Simulation summary

With DFT-HSE06, we obtain for NiPt2Zr (space group P4/mmm) a calculated band gap of 0.00 eV.

With DFT-HSE06, we obtain for AuRb2Br (space group R-3m) a calculated band gap of 3.31 eV.

Calculations on Ce2N2Se (space group P-3m1) (-3% (0001) biaxial strain) with DD-r2SCANH yield a calculated band gap of 1.62 eV.

Calculations on Mg3ZnS4 (space group R-3m) with WC yield a calculated band gap of 1.67 eV.